{"compound": "galena (lead sulfide)", "system": "strontium dopant on a lead site (Sr_Pb)", "method": "r2SCAN+rVV10", "Bader charge of the Sr atom (defect charge 0) [e]": 1.51}
{"compound": "BiSbTe3", "space_group": "P2/m, no. 10", "system": "strontium dopant on a bismuth site (Sr_Bi), ordered phase of the alloy", "method": "r2SCAN+rVV10", "Bader charge of the Sr atom (defect charge -1) [e]": 1.42}
{"compound": "Ge4SeS3", "space_group": "P-1", "system": "Sr on Ge's site, an ordered alloy, on the 2i site with 3 S neighbours at a mean 2.44 Å", "method": "r2SCAN+rVV10", "Bader charge of the Sr atom (defect charge 0) [e]": 1.50}